DFT results

formula & system & functional & remark & +2/+1 trap level above the GaAs valence band edge [eV] & +1/0 trap level above the GaAs valence band edge [eV] \\
\hline
As dangling bond (backed by two Ga) with S in place of the As near the interface of Al2O3 on As-terminated GaAs(001) & d = 0.7 Å into GaAs, interface 1: upper As-term. GaAs(001)/Al2O3 & HSE & one site in one model; one charge is only metastable; the carrier is trapped on other atoms nearby; this method missed its lab check & -0.14 & -0.12 \\